Simulation summary

BiTi7Si8O28 in #5 by r2SCAN+U (remark: the magnetic order is undecided) => largest site-resolved magnetic moment 0.74 μB